First-principles data

Within HSE, InNiZrLi (space group P-43m) is found to have a calculated band gap E<sub>g</sub> of 0.00 eV.